DFT results

* bare Ru(0001), reaction Hf(NMe2)4 → C8H23HfN4* + H* (by C-H scission; Hf(NMe2)4 = tetrakis(dimethylamido)hafnium) at a full inhibitor layer of 1,3-diisopropylimidazol-2-ylidene (bound by IiPr → C9H15N2* + ½ H2; 1.9 per nm²), 1.57 nm² cell, gas at 10 Pa: transition-state theory on optB88-vdW//r²SCAN+rVV10 (remark: not checked against measurements; with estimated vibrations) Arrhenius activation energy for reaction from the adsorbed state (250 °C) 1.36 eV, common logarithm of the forward reaction rate coefficient (per second, from the adsorbed state) at 250 °C -4.5, log10 γ (γ = reaction probability per collision) at 250 °C -15.6
* amorphous HfO2 with 6.7 OH per nm², Si2H6 adsorbed, 1.19 nm² cell: optB88-vdW//r²SCAN+rVV10 (remark: not checked against measurements; one patch of a glass that a learned potential made) molecular ΔE_ads (negative for binding) -0.68 eV
* bare Cu(100), reaction Ru(EtCp)2 → C14H17Ru* + H* (by C-H scission; Ru(EtCp)2 = bis(ethylcyclopentadienyl)ruthenium) at a full inhibitor layer of (dimethylamino)trimethylsilane (bound by SiMe3(NMe2) → SiC5H14N* + ½ H2; 2.0 per nm²), less one molecule per cell,, 1.01 nm² cell, gas at 10 Pa: transition-state theory on optB88-vdW//r²SCAN+rVV10 (remark: not checked against measurements; crowded by its periodic images; with estimated vibrations) Arrhenius activation energy for reaction from the adsorbed state (250 °C) 1.07 eV, common logarithm of the forward reaction rate coefficient (per second, from the adsorbed state) at 250 °C 3.3
* α-cristobalite SiO2(101) with 4.9 Si-H per nm², reaction Si-H* + Ru(PhEt)(Et-chd) → Si-Ru(PhEt)(Et-chd·H)* (Ru(PhEt)(Et-chd) = (1-ethyl-1,4-cyclohexadiene)(ethylbenzene)ruthenium), 1.63 nm² cell, gas at 10 Pa: transition-state theory on r²SCAN+rVV10 (remark: this method missed its lab check on sticking probabilities; a lower path may exist; the product can fall back, so it assumes a further step that takes 1 s; with estimated vibrations) log10(net TOF / s⁻¹) at 150 °C, without competing reactions -12.8, log10(net TOF / s⁻¹) at 250 °C, without competing reactions -10.5, log10(net TOF / s⁻¹) at 350 °C, without competing reactions -9.8, log10(net TOF / s⁻¹) at 450 °C, without competing reactions -10.2
* clean W(110) surface, trimethylaluminium adsorbed on a full inhibitor layer of aniline (bound by aniline → C6H6N* + ½ H2; 2.7 per nm²), less one molecule per cell,, 1.48 nm² cell: transition-state theory on rev-vdW-DF2//r²SCAN+rVV10 (remark: not checked against measurements; with estimated vibrations) kB T² d ln k_des/dT for molecular desorption at 250 °C 1.75 eV, log10 of the rate coefficient for molecular desorption in s⁻¹ at 150 °C -1.6, log10 of the rate coefficient for molecular desorption in s⁻¹ at 250 °C 2.4, log10 of the rate coefficient for molecular desorption in s⁻¹ at 350 °C 5.1
* bare TiN(100), reaction [C6H5O]* + Ru(tmm)(CO)3 → [C6H5O]Ru(tmm)(CO)2* + CO (Ru(tmm)(CO)3 = tricarbonyl(trimethylenemethane)ruthenium) at a full inhibitor layer of phenol (bound by phenol → C6H5O* + ½ H2; 5.6 per nm²), 1.78 nm² cell, gas at 10 Pa: transition-state theory on r²SCAN+rVV10 (remark: not checked against measurements; from a constrained structure, not a true saddle; other bonds change too; the final products' energy is unknown; with estimated vibrations) log10(net TOF / s⁻¹) at 150 °C, without competing reactions -137.2, log10(net TOF / s⁻¹) at 250 °C, without competing reactions -111.4, log10(net TOF / s⁻¹) at 350 °C, without competing reactions -93.9
* fluorine-functionalized amorphous Al2O3 at a coverage of 7.2 F/nm², methoxo(methyl)bis(methylcyclopentadienyl)hafnium adsorbed, 2.22 nm² cell: transition-state theory on rev-vdW-DF2//r²SCAN+rVV10 (remark: not checked against measurements; one patch of a glass that a learned potential made; the slab has a lower form) kB T² d ln k_des/dT for molecular desorption at 250 °C 1.84 eV, log10 of the rate coefficient for molecular desorption in s⁻¹ at 150 °C -1.3, log10 of the rate coefficient for molecular desorption in s⁻¹ at 250 °C 2.9, log10 of the rate coefficient for molecular desorption in s⁻¹ at 350 °C 5.8, log10 of the rate coefficient for molecular desorption in s⁻¹ at 450 °C 7.8
* bare Ge(100), with buckled dimers (p(2×2)), reaction Si3H8 → SiH(SiH3)2* + H*, 1.28 nm² cell: HSE06-D3(BJ)//r²SCAN+rVV10 (remark: r2SCAN+rVV10 missed its lab check on barriers; a lower path may exist) activation barrier relative to the adsorbed state 0.66 eV, transition-state energy relative to the separated reactants -0.44 eV
* clean Mo(110) surface, MoF6 adsorbed on a full inhibitor layer of trimethoxy(propyl)silane (bound by Si(nPr)(OMe)3 → SiC5H13O2* + CH2O* + ½ H2; 2.0 per nm²), less one molecule per cell,, 1.54 nm² cell: r²SCAN+rVV10 (remark: not checked against measurements; the reference layer relaxed to a lower form) molecular ΔE_ads (negative for binding) -5.00 eV
* clean CoSi2(111) surface with Si-Co-Si trilayer termination, reaction Hf(NMe2)4 → Hf(NMe2)3* + NMe2* (Hf(NMe2)4 = tetrakis(dimethylamido)hafnium) at a full inhibitor layer of butanethiol (bound by BuSH → C4H9S* + H*; 3.6 per nm²), less one molecule per cell,, 1.10 nm² cell, gas at 10 Pa: transition-state theory on rev-vdW-DF2//r²SCAN+rVV10 (remark: not checked against measurements; an unconfirmed saddle; the product can fall back, so it assumes a further step that takes 1 s; with estimated vibrations) log10(net TOF / s⁻¹) at 150 °C, without competing reactions -29.1, log10(net TOF / s⁻¹) at 250 °C, without competing reactions -27.6, log10(net TOF / s⁻¹) at 350 °C, without competing reactions -26.5
* θ-TaN(0001) bearing a full NH overlayer in the N sites of the following layer, MoCl5 adsorbed, 0.89 nm² cell, gas at 10 Pa: transition-state theory on r²SCAN+rVV10 (remark: not checked against measurements; crowded by its periodic images; includes a change of the surface's moments; the adsorbed molecule is an ion) log10 θ_mol,eq (fractional, non-reactive) at 250 °C 0.0
* Si(100)-(2×1), with one OH and one H on each dimer, and every OH on the same side of the row, HfCl4 adsorbed on a full inhibitor layer of (dimethylamino)trimethylsilane (bound by SiMe3(NMe2) + H* → SiC3H9* + C2H7N; 3.4 per nm²), 1.18 nm² cell: r²SCAN+rVV10 d(Hf_mol···C_inh), shortest 3.86 angstrom, height of the precursor Hf atom above the topmost heavy atom of the undisturbed layer 3.1 angstrom
* amorphous MoO3, OH coverage 4.1 nm⁻² (native MoOx model), reaction C4H10O3P* + H2O → BuPO3H2 + OH* at a full inhibitor layer of butylphosphonic acid (bound by BuPO3H2 + OH* → PC4H10O3* + H2O; 3.4 per nm²), 1.46 nm² cell: optB88-vdW//r²SCAN+rVV10 (remark: r2SCAN+rVV10 missed its lab check on layers' densities and losses; from a constrained structure, not a true saddle; one patch of a glass that a learned potential made) activation barrier relative to the adsorbed state 1.28 eV, transition-state energy relative to the separated reactants 0.81 eV
* amorphous Si3N4 with 4.3 NH2 and 4.3 NH per nm², reaction N-H* + Ru(EtCp)2 → N-Ru(EtCp)* + EtCpH (Ru(EtCp)2 = bis(ethylcyclopentadienyl)ruthenium) at a full inhibitor layer of 1,2-ethanedithiol (bound by ethanedithiol + NH2* → C2H5S2* + NH3; 3.4 per nm²), 1.16 nm² cell, gas at 10 Pa: transition-state theory on optB88-vdW//r²SCAN+rVV10 (remark: not checked against measurements; an unconfirmed saddle; crowded by its periodic images; its edge-sharing tetrahedra may be unusually reactive; one patch of a glass that a learned potential made; the reference layer relaxed to a lower form; the slab has a lower form; with estimated vibrations) common logarithm of the forward reaction rate coefficient (per second, from the adsorbed state) at 250 °C -16.3
* Cu2O(100) with 5.6 bridging OH per nm² (a model of copper's native oxide), carrying the product of O-H* + Mo(NtBu)2(NMe2)2 → O-Mo(NtBu)2(NMe2)* + HNMe2, H2 adsorbed, 1.43 nm² cell: transition-state theory on r²SCAN+rVV10 (remark: not checked against measurements) log10 of the rate coefficient for molecular desorption in s⁻¹ at 350 °C 13.1, log10 of the rate coefficient for molecular desorption in s⁻¹ at 450 °C 13.1
* wurtzite-type CoO(0001) surface with a bridging OH coverage of 5.7 nm⁻² (model of the native oxide of Co), reaction O-H* + Hf(NMe2)4 → O-Hf(NMe2)3* + HNMe2 (Hf(NMe2)4 = tetrakis(dimethylamido)hafnium) at a full inhibitor layer of butylphosphonic acid (bound by BuPO3H2 → PC4H10O3* + H*; 2.8 per nm²), 1.40 nm² cell: rev-vdW-DF2//r²SCAN+rVV10 (remark: not checked against measurements; a product has no bond to the surface, and might desorb; a surface atom is drawn up, over an unknown barrier; other bonds change too; this method nearly closes the oxide's gap) E(adsorbed products) − E(separated reactants) -1.91 eV, reaction energy between isolated reactants and isolated products -1.38 eV
* Si0.5Ge0.5(100), with OH on each dimer's Si and H on its Ge, on alternate sides of the row, reaction Ge-H* + MoCl5 → Ge-MoCl4* + HCl at a full inhibitor layer of (dimethylamino)trimethylsilane (bound by SiMe3(NMe2) + H* → SiC3H9* + C2H7N; 3.3 per nm²), 1.22 nm² cell, gas at 10 Pa: transition-state theory on optB88-vdW//r²SCAN+rVV10 (remark: not checked against measurements; an electron may have moved between the precursor and the surface; from a constrained structure, not a true saddle; one random arrangement of the alloy; with estimated vibrations) common logarithm of the forward reaction rate coefficient (per second, from the adsorbed state) at 400 °C -18.2